Computed values

CO2* scission to CO* + O* on Al-terminated RuAl (100) precovered by 11.2 CO nm⁻², cell cross-section 1.07 nm^2 | harmonic transition-state theory on rev-vdW-DF2 (remark: this method missed its lab check on clean surfaces' barriers; an adsorbed state may be short-lived; the layer rearranges into a higher form than its reference, and a lower one may exist) | lg(k_fwd/s⁻¹) at 200 °C: 1.2 | lg(k_fwd/s⁻¹) at 300 °C: 2.8 | lg(k_fwd/s⁻¹) at 400 °C: 4.0
SiHCl3···GeH2 reactant complex on the gas-phase insertion pathway to GeH2ClSiHCl2, multiplicity = 1 | ωB97X-D3(BJ) | d(Si–Cl) for the bond broken by the reaction: 2.06 Å | Mayer bond index of the Si-Cl bond that the reaction cleaves: 1.05 | r_Si–Ge (bond formed during the reaction): 3.58 Å | Mayer bond order of the new Si–Ge bond made by the reaction: 0.06 | r_Ge–Cl (bond formed during the reaction): 2.69 Å | Mayer bond order of the new Ge–Cl bond made by the reaction: 0.26
Si–N bond cleavage by aqueous OH⁻ in the silicon nitride cluster model Si(OH)3-NHSiH3, 1 further explicit water, etchant at 1 mol/L, associative path | LC-ωPBE-D3(BJ)/SMD//B3LYP-D4 (remark: this method missed its lab check; with so few waters the barrier may be far off; ωB97M-V's Si-N barriers are far below those from measured etch rates) | Gibbs free energy barrier at 25 °C (largest rise from the reactants or any preceding minimum): 52.3 kJ/mol | lg(k/s⁻¹) per bond from Eyring theory at 25 °C and c(etchant) = 1 mol/L: 3.6
(101) surface of α-cristobalite SiO2 with 4.9 Q³ silanols/nm², band of the Si-O stretch of OH bonded to Hf and Si (one mode per cell) at the reacting site after the step O-HfBr3* + NH3 → O-HfBr2(NH2)* + HBr (earlier: HfBr4 binds at O-H and loses Br as HBr), supercell cross-section 1.6 nm² | rev-vdW-DF2 (remark: the product may have lower forms) | average length of the stretching bonds: 1.685 Å
β-Si3N4(0001) termination carrying 6.0 NH2 + 6.0 NH per nm², C atom (in a molecule with no bond to the surface; bonded to 3 H and C; one of 9 alike) of intact adsorbed Ta(NtBu)(NEt2)3, surface coverage 0.67 nm⁻² | HSE06 ΔSCF on r2SCAN+rVV10 geometries (remark: its lab check passed, but had no case like this) | C 1s BE (vs. E_vac of the adsorbate-free surface, one-point calibration to experiment): 289.16 eV
amorphous oxide with a metal composition of In:Ga:Zn = 3:2:1, Ga atom (with a share of the trapped electrons; neighbours O at 1.86, 1.89 and 1.92 Å; nearest metal In at 2.62 Å; 2.09 Å from the defect) at an O vacancy holding one H (charge -1; as H on metal; the missing O was bonded to 2 In, 1 Ga and 1 Zn; nearest metals Ga at 2.1 Å, In at 2.1 Å, Zn at 2.5 Å, In at 2.5 Å and In at 3.6 Å) | LAK on r2SCAN geometries (remark: such values missed their lab check; a learned potential made the glass; metals trap two of the electrons, and in HSE06 such forms are almost never as stable as charge +1; includes a lasting rearrangement of the glass) | C_Q(⁷¹Ga): 37.5 MHz | EFG tensor asymmetry: 0.19
adsorbed SiH3 on tetragonal MoSi2(112) (Si termination, 5.6 I/nm² preadsorbed), cell cross-section 1.24 nm^2 | RPBE//rev-vdW-DF2 (remark: the same calculation in rev-vdW-DF2 missed its lab check on clean surfaces; the surface itself rearranges; the search may have missed a lower arrangement of the layer) | formation energy referenced to gas-phase SiH4 and H2: 0.82 eV | change in E_ads with respect to the pristine surface (positive = less strongly bound): 1.33 eV
rock-salt CaO with 2 Sr for Ca in 16 formula units, one quasi-random cell, stress-free, space group Fmmm, pseudocubic axes a ≤ b ≤ c, single domain at 0 K and fixed strain | PBEsol (remark: not checked against measurements) | relative permittivity εr in the c direction from the D–E chord between ±1 MV/cm: 17.3 | Pc(Ec = 1 MV/cm) − Pc(0) for a field along c: 1.44 μC cm⁻² | stored energy density at 1 MV/cm along the c axis: 0.73 J/cm³
initially bare WO3(001) (monoclinic phase), 3.7 O/nm² exchanged, 2 Br in for every O out, reaction O(surface) + Br2(g) → 2 Br(surface) + 1/2 O2(g), 1.08 nm^2 surface supercell | HSE06//r2SCAN+rVV10 (remark: not checked against measurements) | average reaction energy from zero to this coverage: 1.24 eV
rutile SnO2 [P42/mnm], Ni on Sn's site, charge -2, spin 1, about D2h symmetry, nucleus: Sn with 6 O at 1.99 to 2.09 Å, 3.67 Å from the atom with the most spin, mean of 4 alike | HSE06 (remark: the isotropic part lacks core polarization) | ¹¹⁹Sn isotropic hyperfine parameter: -22.6 MHz | A_dip(¹¹⁹Sn) (A∥ = A_iso + 2A_dip): -1.39 MHz
clean (110) facet of GaAs, etch step (*As)2(*AsH)GaBr → the surface without it + GaBr(g) (GaBr leaving; once the site has reacted with 1 HBr), supercell cross-section 1.35 nm² | r2SCAN+rVV10 (remark: a structure isn't fully relaxed; it's only for a move to another site; the saddle may be that of another motion; so low a frequency is only rough) | lower bound on the magnitude of the TS imaginary frequency: 130 cm^-1
zinc-blende InP, pair made of H at an interstitial site and N at the P position, charge 0, spin 1/2, about C3v symmetry, nucleus: In with 4 P at 2.55 to 2.56 Å, 4.07 Å from the atom with the most spin, mean of 3 alike | r2SCAN on HSE06 geometries (remark: the isotropic part lacks core polarization; in a test radical the isotropic part was over 25% off the all-electron value) | isotropic hyperfine coupling constant a_iso for ¹¹⁵In: 165 MHz | axial hyperfine parameter b for indium-115 (with A∥ = a + 2b): 6.97 MHz